Simulation summary

compound, space group, case, functional, remark, net spin moment of the cell [μB], largest spin moment on one atom [μB]
Hf2ZrTiO8, I-4, "La substituting for Zr, 1 in 4", PBEsol, "doubtful: the moment doesn't fit the electron count, so bands are partly filled on this k-mesh", 0.721, 0.042
ordered W0.5Mo0.5SSe, "P-6m2, no. 187", "substitutional Sb impurity at the W site (SbW), 1 in 4", PBE+D3(BJ), doubtful, 0.163, 0.025
AlGa3In2As6, "P3m1, no. 156", "substitutional Ge impurity at the Al site (GeAl), 1 in 4", PBE, "doubtful: the moment doesn't fit the electron count, so bands are partly filled on this k-mesh", 0.528, 0.065
Cs2SiSe3, "C2/m, no. 12", "substitutional Al impurity at the Si site (AlSi), 25% Al", PBE, doubtful, 0.000, 0.001
NaO, P-62m, "neutral Na vacancy (site 1 of 2), 36-atom cell", PBE, -, 0.999, 0.128
ordered Li2Se0.25S0.75, "Pm-3m, no. 221", "neutral Li-on-Se antisite defect (LiSe), 48-atom cell", PBE+D3(BJ), -, 0.999, 0.039
α-CsCl, Pm-3m, "neutral F interstitial, 32-atom cell", PW91, -, 1, 0.340
γ-SnF2, "P41212, no. 92", "substitutional In impurity at the Sn site (InSn), 1 in 8", rSCAN, -, 1, 0.452
ordered Sc0.6Al0.4N, "R-3m, no. 166", "neutral missing Sc atom (VSc) (site 1 of 2), 40-atom cell", PBE, "doubtful: the moment doesn't fit the electron count, so bands are partly filled on this k-mesh", 1.168, 0.253
CaF2, "Fm-3m, no. 225", "neutral missing F atom (VF), 24-atom cell", PBEsol, -, 1, 0.044
GaAs, "I-4m2, no. 119", "substitutional Er impurity at the Ga site (ErGa), under +3% of biaxial strain in the (001) plane, 1 in 16", PBEsol, -, 2.922, 2.643
cubic TiSrO3, -, "substitutional Cr impurity at the Ti site (CrTi), 1 in 8", PBE, -, 2.001, 1.836
ordered Na0.5Li0.5Ta0.5Nb0.5O3, "R3, no. 146", "neutral missing Ta atom (VTa), 40-atom cell", PBEsol, -, 5, 0.870
CrF3, "R-3c, no. 167", "neutral native F interstitial (F_i), 32-atom cell", PBEsol, -, 23, 2.822
WCaBa2S6, "I4/m, no. 87", "substitutional La impurity at the Ba site (LaBa), 1 in 6", r2SCAN, "doubtful: the moment doesn't fit the electron count, so bands are partly filled on this k-mesh", 0.520, 0.170
Hf3ZrO8, Pmm2, "In substituting for Hf (site 1 of 2), 1 in 6", r2SCAN, -, 1, 0.148